{"formula": "MgZn4Se5", "sg": "I-4m2", "case": "-3% biaxial strain in the (001) plane", "xc": "PBEsol", "remark": "without LO-TO splitting", "maximum zone-center phonon frequency (no LO-TO splitting) [cm-1]": 350}
{"formula": "BaZnSi3", "sg": "I-4m2", "xc": "PBEsol", "remark": "without LO-TO splitting", "maximum zone-center phonon frequency (no LO-TO splitting) [cm-1]": 363}
{"formula": "SrAgPt2Sn", "sg": "I-4m2", "xc": "GAM", "remark": "without LO-TO splitting", "maximum zone-center phonon frequency (no LO-TO splitting) [cm-1]": 129}
{"formula": "Ba2SrSc", "sg": "Pmmm", "xc": "LDA", "remark": "without LO-TO splitting", "maximum zone-center phonon frequency (no LO-TO splitting) [cm-1]": 128}